r2SCAN run on diamond-cubic Ge, Ag at a substitutional site (Ag_Ge), total magnetization (μB): 0 for q = +1, 1 for q = 0 (remark: the spin is unsure; the carrier changes its orbital on the way; depends on the cell's size; such barriers missed their lab check, and real ones can be far lower) finished: Marcus electron-capture barrier, q = +1 = 1.52 eV, hole capture barrier from Marcus theory (initial charge state 0) = 0.00 eV
harmonic transition-state theory on RPBE//rev-vdW-DF2 run on loss of one H atom from adsorbed CH3OH to the Ir(111) surface, leaving CH2OH* and H*, at a fluorine precoverage of 13.6 atoms per nm², A = 1.03 nm² (remark: any barrier to entering the layer is left out) finished: log₁₀ of the reaction probability per gas-surface collision at 300 °C, without blocking by the layer = -5.3
r2SCAN run on TiNiSi-type ScRuSi, r2SCAN-optimized geometry with lattice parameters b < a < c finished: specific Sharvin conductance, (111) plane = 0.607 ×10¹⁵ S/m²
B3LYP-D4/C-PCM with no outer waters run on [RuF(OH)(H2O)4]+ (solvent: water), S = 1/2 state in an octahedral environment finished: bond length d(Ru-F) = 1.957 Å, Ru–O distance to the hydroxido ligand = 1.926 Å, r_min(Ru–O_water) = 2.100 Å, greatest ruthenium–oxygen bond length to an aqua ligand = 2.142 Å
r²SCAN + a Boltzmann size-effect model run on TiNi2Cu in Pmmn, (111) surface on top, [10-1] current flow, single-crystal, purely diffuse surfaces, a the shorter of the a and b axes (remark: not checked against measurements; its bulk resistivity comes from a calculation that missed its lab check) finished: electrical resistivity at T = 295 K for a square cross-section interconnect line with 5 nm width = 55.6 μΩ-cm, electrical resistivity at T = 295 K for a square cross-section interconnect line with 10 nm width = 37.0 μΩ-cm, electrical resistivity at T = 295 K for a square cross-section interconnect line with 20 nm width = 27.8 μΩ-cm
PBEsol ΔSCF on HSE06 geometries run on Si(001)/SiO2/Al2O3 stack, O atom (bonded to 1 Si at 1.60 Å and 1 Al at 1.72 Å with an angle of 161°; 2.2 Å into the amorphous SiO2 from the SiO2/Al2O3 interface nearest the channel's upper face) in a stack (remark: atoms' shifts narrowly missed their lab check; one small model of the interface) finished: O 1s XPS chemical shift referenced to the mean line in the interior of the amorphous SiO2 above the channel = -0.76 eV, initial-state contribution to the O 1s core-level shift relative to the mean line position inside the amorphous SiO2 on the upper face of the channel = -0.49 eV, screening contribution to the O 1s binding-energy shift, referenced to the average inside the amorphous SiO2 on top of the channel = -0.27 eV
r2SCAN run on amorphous Ga-Zn-O with Ga:Zn = 1:5, H atom (of a hydroxyl; nearest O at 0.980 and 2.10 Å; its O has Zn at 1.97 Å (which has 4 O), Zn at 2.05 Å (4 O), Zn at 2.06 Å (4 O)) at interstitial H (charge -1; as a hydroxyl; nearest metals Zn at 2.5 Å, Zn at 2.6 Å, Zn at 2.7 Å, Zn at 3.0 Å and Zn at 3.0 Å) (remark: such values missed their lab check, which had only other elements; a learned potential made the glass; it may ionize in a larger cell; metals trap two of the electrons, and in HSE06 such forms are almost never as stable as charge +1) finished: C_Q (e²qQ/h) of ²H = 0.254 MHz, EFG tensor asymmetry = 0.02
r2SCAN run on CoSi2 in Fm-3m, unsupported 0.61-nm-thick nanosheet with (111) faces, made, 6-atomic-layer slab, both surfaces Si-terminated, unrelaxed spacing of 0.77 Å to the subsurface Co layer, ordered H adlayer (8.2 atoms/nm²) on the top surface, T = 300 K, transport along [10-1] (remark: not checked against measurements) finished: width-normalized ballistic conductance at ΔEF = -0.2 eV = 5.93 G₀/nm, width-normalized ballistic conductance at ΔEF = -0.1 eV = 5.20 G₀/nm, width-normalized ballistic conductance at ΔEF = +0.1 eV = 3.87 G₀/nm, width-normalized ballistic conductance at ΔEF = +0.2 eV = 3.81 G₀/nm
PBEsol on r²SCAN+rVV10 geometries run on a shorted capacitor of polar (Pca21) Hf0.5Zr0.5O2 (111) between Au(111) electrodes, 6 cation planes thick, ordered alloy, fcc Au strained to fit the film, abrupt single-domain model, polarization counted from cubic fluorite (remark: the same calculation in r2SCAN+rVV10 missed its lab check; the electrode is strained by up to 7.2%; an electrode reconstructed; includes any change in the interface's bonding) finished: electron barrier change ΔΦn upon polarization switching (away from the electrode minus toward it) = 0.33 eV
PBE0-D3(BJ) on r²SCAN+rVV10 geometries run on porous low-k organosilicate glass (SiCOH) with two methyl groups per three Si atoms (simulated as Si27C18O45H54), reaction Si-O + HF → Si-F + H-O of one molecule with one Si-O bond, single site chosen for low product energy, bond length: 1.63 Å, attacked Si coordination: 3 O + 1 C, leaving O coordination: 2 Si, bond angle at that O: 138° (remark: the same calculation in r2SCAN+rVV10 missed its lab check on reaction energies; the glass is a bond-switching model) finished: reaction energy relative to the gas-phase molecule and the pristine glass (negative = exothermic) = -0.64 eV
rev-vdW-DF2//r²SCAN+rVV10 run on a-Si3N4 slab terminated by NH2 (4.3 nm⁻²) and NH (4.3 nm⁻²), reaction NH2* + MeSH → SMe* + NH3 (MeSH = methanethiol), supercell area of 1.16 nm² (remark: r2SCAN+rVV10 missed its lab check on barriers; its edge-sharing tetrahedra may be unusually reactive; one patch of a glass that a learned potential made; the slab has a lower form) finished: ETS − EIS, with the adsorbed state as initial state (IS) = 1.03 eV, apparent barrier (transition state vs. separated reactants) = 0.45 eV
r²SCAN+rVV10 run on HfSiO4 (amorphous), one H2O molecule, lowest-energy interstitial site of one cell, centre 2.01 Å from the nearest pristine host atom, shortest contact with the host H···O 1.41 Å, static configuration (remark: a learned potential made the glass; bonds of the glass change; for the intact gas, which may also react with the glass) finished: q_Bader(molecule) = 0.00 e, r_max (longest bond in the molecule) = 1.040 Å, largest single-atom displacement of the glass network = 1.17 Å, strain energy E_strain of the host glass = 0.79 eV
RPBE + a wind-force scattering model run on Ni5Al3 in Cmmm, single Al self-diffusion hop by the vacancy mechanism, migration between symmetry-equivalent Al sites at Wyckoff position 4j, jump length 3.31 Å, vector (0.5, 0.06, 0) in lattice coordinates, a < b setting (remark: the same calculation in r2SCAN missed its lab check; its sign is often wrong in transition metals) finished: electron-wind coefficient K = Z*_wind ρ for current along the jump (negative for a push along the electron flow) = 78 μΩ-cm
PBEsol run on RP-structured Sr3Ti2O7, (001) epilayer, biaxial strain +0.5%, SG I4/mmm, ideal R-P axes, a ≤ b (remark: not checked against measurements) finished: unit-cell edge length a = 3.906 Å, cell parameter along the b axis = 3.906 Å, lattice parameter c = 20.156 Å, formula unit volume Vfu = 153.74 Å^3, average inter-octahedral bond angle at the shared anions = 178.5 degrees
r²SCAN on r²SCAN+rVV10 geometries run on TiN(111) covered by 2/3 ML O + 1/3 ML OH, both on the N sites that continue the bulk lattice, surface O atom (bonded to 3 Ti, and to Zr of the adsorbate; 0.1 Å above the adsorbate-free surface's top heavy atom) beside intact adsorbed ZrCl4, adsorbate coverage of 1.08 per nm² (remark: an idealized termination) finished: Bader effective charge of oxygen in the ground state = -1.34 e, Q_Bader of O (final state, incl. core-hole charge) = -0.85 e
HSE06 run on interstitial O2 in a-Ga2O3, electron chemical potential at the CBM, O2 gas reservoir (remark: a learned potential made the glass; not checked against measurements, and a related check on crystals missed; without dispersion) finished: SD of E_f over sites next to voids (q = 0) = 0.52 eV, SD of E_f over sites next to voids (q = -1) = 0.55 eV, SD of E_f over sites next to voids (q = -2) = 0.37 eV
PBEsol run on MgAu2Ga in P63/mmc, after r2SCAN structural relaxation finished: average carrier speed at the Fermi level = 11.5 ×10⁵ m/s
r2SCAN run on 3C-GaP, technetium-for-gallium substitution, spin-polarized, total moment 0 μB at charge state 0 and 1 μB at charge state -1 (remark: such barriers missed their lab check, and real ones can be far lower) finished: Marcus electron-capture barrier, q = 0 = 0.09 eV
r2SCAN run on one added water molecule (whole or as two hydroxyls) in amorphous InGaZnO4 of low density (4.75 g/cm³) (remark: a learned potential made the glass; not checked against measurements, and a related check on crystals missed) finished: standard deviation over sites beside voids of the energy as two hydroxyls less that as the whole molecule = 0.22 eV
transition-state theory on r²SCAN+rVV10 run on amorphous HfO2 with 6.7 OH/nm², reaction C3H7O* + H* → iPrOH at a full inhibitor layer of isopropanol (bound by iPrOH + OH* → C3H7O* + H2O; 5.0 per nm²), supercell area of 1.19 nm² (remark: this method missed its lab check on layers' densities and losses; one patch of a glass that a learned potential made) finished: decadic logarithm of the rate constant for release of the gaseous product from the surface in s⁻¹ at 250 °C = 8.7
transition-state theory on HSE06-D3(BJ)//r²SCAN+rVV10 run on amorphous Al2O3 with 7.2 OH/nm², reaction OH* + PhPO3H2 → C6H6O3P* + H2O (PhPO3H2 = phenylphosphonic acid), 1.11 nm² surface unit cell, gas-phase pressure of 10 Pa (remark: r2SCAN+rVV10 missed its lab check on sticking probabilities; one patch of a glass that a learned potential made; the slab has a lower form; with estimated vibrations) finished: lg(k_rev/s⁻¹), T = 250 °C = 9.6, log10 of the reaction probability per surface collision at 250 °C = 0.0
PBE0-D3(BJ)//ωB97X-D3(BJ) run on the gas-phase dissociative electron attachment e⁻ + Si(CF3)Cl2 → SiCl2 + CF3⁻ (remark: not checked against measurements) finished: thermochemical threshold at 0 K = 0.24 eV
HISS run on an O vacancy near the interface of amorphous Al2O3 on amorphous InGa3Zn2O8, 5.0 Å into the amorphous InGa3Zn2O8 from interface 2, at a site bonded to 2 Ga + 2 Zn, Fermi level at the VBM of amorphous InGa3Zn2O8, against O2 molecules (remark: one site in one model; not converged with the cell's size; a lower structure may be missing; not checked against measurements) finished: E^f (q = +2) = -3.00 eV
RPBE//r²SCAN+rVV10 run on initially bare cubic TaN(100), after replacing 2.6 N per nm² by O, removal of one surface atom as NO(g), 0.77 nm² cell (remark: not checked against measurements; a rebuilt layer, which a real surface needn't reach; an upper bound; r2SCAN+rVV10's magnetism here may be an artefact; the starting surface has a lower form) finished: energy of removal at the most favourable site found, using surface ligands where any are needed = 6.60 eV
transition-state theory on PBE0-D3(BJ) with Lindemann falloff run on gas-phase reaction Al(CH3)3 → Al(CH2)(CH3) + CH4 (remark: the same calculation in ωB97M-V missed its lab check on main-group rates) finished: log10(k_uni/s⁻¹) at 300 °C, 100 Pa N2 buffer gas = -15.3
HSE06 run on free-standing monolayer 2H-MoS2 with F replacing S next to a vacancy of S in the opposite S plane (remark: not checked against measurements) finished: ΔHf of the neutral defect from F2 gas and α-S = 2.26 eV
r²SCAN+rVV10 run on amorphous WO3, OH coverage 4.1 nm⁻² (native WOx model), reaction butanal → butanal* (bound by its C and its O), supercell area of 1.46 nm² (remark: this method missed its lab check on barriers; a higher saddle may lie on the way; an unconfirmed saddle; one patch of a glass that a learned potential made) finished: ETS − EIS, with the adsorbed state as initial state (IS) = 0.95 eV, apparent barrier (transition state vs. separated reactants) = -0.13 eV
r²SCAN ΔSCF run on diamond cubic Si, Zn–Ge complex (Zn_Si–Ge_Si), charge -2, atom: Ge with 3 Si at 2.38 Å and 1 Zn at 2.39 Å, part of the defect (remark: such values missed their lab check; one k-point can split like atoms by about 0.3 eV) finished: ΔEB(Ge 2p) relative to Ge_Si (q = 0) = -1.23 eV, initial-state contribution to the Ge 2p core-level shift relative to substitutional Ge on the Si site in charge state 0 = -1.20 eV, core-hole screening contribution to the Ge 2p binding-energy shift with respect to substitutional Ge_Si with charge 0 = -0.03 eV
a collision-limit estimate on ωB97M-V//PBE0-D3(BJ) with Lindemann falloff run on gas-phase reaction Al(C2H5)2Cl → Al(C2H5)2 + Cl (remark: not checked against measurements) finished: upper-limit log10 k (k in s⁻¹) at 300 °C with 100 Pa of N2 as bath gas = -30.8
LAK ΔSCF on r²SCAN geometries run on amorphous Ga-Zn-O with Ga:Zn = 1:2, Ga atom (neighbours O at 1.89, 1.96, 1.98 and 2.08 Å; H at 1.63 Å; nearest metal Ga at 2.96 Å; 1.63 Å from the defect) at an O vacancy holding one H (charge -1; as H on metal; the missing O was bonded to 1 Ga and 3 Zn; nearest metals Zn at 1.5 Å, Zn at 1.6 Å, Zn at 1.8 Å, Zn at 2.0 Å and Zn at 3.3 Å) (remark: not checked against measurements; a learned potential made the glass; metals trap two of the electrons, and in HSE06 such forms are almost never as stable as charge +1; without the cell's charged background, about 0.2 eV higher per unit of positive charge) finished: Ga 2p binding energy relative to the average for gallium in the defect-free film = 0.05 eV
ωB97M-V/SMD//B3LYP-D4 with 12 explicit outer waters run on [Fe(HCO3)(OH)(H2O)4]+ (solvent: water), octahedral, sextet, ligand bound by 1 O, protonated at O; ligand, in any protonation state: carbonate finished: total charge on the outer waters from IAO population analysis = 0.37 e
B2GP-PLYP-D3(BJ)//ωB97X-D3(BJ) run on gas-phase dissociative electron attachment e⁻ + Ta(NtBu)(NEt2)3 → Ta(NtBu)(NEt2)2⁻ + NEt2 (remark: not checked against measurements) finished: thermochemical threshold at 0 K = 3.65 eV